First-principles data

Q: What does r²SCAN give for the Mg-Ta-Rh compound MgTaRh₂ [I4/mmm]?
A: The resistivity from phonons at 300 K (in the basal plane) is 55.42 μΩ cm, the resistivity from phonons at 300 K (along c) is 9.477 μΩ cm, the electron-phonon coupling constant λ is 0.317 and the electrons' mean free path at 300 K is 9.514 nm.

Task: estimate the r²SCAN result for BaRhSi₃ (barium rhodium silicide) [I4mm].
Answer: resistivity from phonons at 300 K (in the basal plane) 28.16 μΩ cm, resistivity from phonons at 300 K (along c) 28.12 μΩ cm, electron-phonon coupling constant λ 0.432 and electrons' mean free path at 300 K 7.688 nm

Q: What does r²SCAN give for the Y-Ag-Al compound YAgAl [P-62m] (fixed YCuAl cell)?
A: The resistivity from phonons at 300 K (in the basal plane) is 34.90 μΩ cm, the resistivity from phonons at 300 K (along c) is 14.85 μΩ cm, the electron-phonon coupling constant λ is 0.275 and the electrons' mean free path at 300 K is 8.522 nm.

Q: What does r²SCAN give for YHf2Rh3 [P4/mmm]?
A: The resistivity from phonons at 300 K (in the basal plane) is 26.91 μΩ cm, the resistivity from phonons at 300 K (along c) is 42.63 μΩ cm, the electron-phonon coupling constant λ is 0.510 and the electrons' mean free path at 300 K is 4.472 nm.

Task: estimate the r²SCAN result for Mg7Ga [P-6m2].
Answer: resistivity from phonons at 300 K (in the basal plane) 11.67 μΩ cm, resistivity from phonons at 300 K (along c) 11.32 μΩ cm, electron-phonon coupling constant λ 0.398 and electrons' mean free path at 300 K 11.57 nm

Q: What does r²SCAN give for the In-Ni-Sn compound InNiSn [P4/nmm]?
A: The resistivity from phonons at 300 K (in the basal plane) is 14.72 μΩ cm, the resistivity from phonons at 300 K (along c) is 19.62 μΩ cm, the electron-phonon coupling constant λ is 0.357 and the electrons' mean free path at 300 K is 9.774 nm.

Task: estimate the r²SCAN result for the Mg-Ga-Sn compound Mg₄GaSn [P4/mmm].
Answer: resistivity from phonons at 300 K (in the basal plane) 15.27 μΩ cm, resistivity from phonons at 300 K (along c) 17.76 μΩ cm, electron-phonon coupling constant λ 0.314 and electrons' mean free path at 300 K 12.53 nm

Q: What does r²SCAN give for LiNiTe₂ (lithium nickel telluride) [R-3m]?
A: The resistivity from phonons at 300 K (in the basal plane) is 43.12 μΩ cm, the resistivity from phonons at 300 K (along c) is 61.84 μΩ cm, the electron-phonon coupling constant λ is 0.742 and the electrons' mean free path at 300 K is 2.866 nm.